DFT results

According to DFT (r2SCAN), Zn$_2$HgCdS$_4$ (space group R3m) has a hole effective mass (harmonic mean over directions) of 0.410 m0.
At the DFT (PBEsol) level, SnTlCsCl$_5$Br (space group Imm2) (remark: doubtful) shows a hole effective mass (harmonic mean over directions) of 1.267 m0.
At the r²SCAN+rVV10 level, Al2AsSb (space group P3m1) shows a hole effective mass (harmonic mean over directions) of 0.263 m0.
At the TASK level, ScAsS$_3$ (space group R3c) shows a hole effective mass (harmonic mean over directions) of 1.268 m0.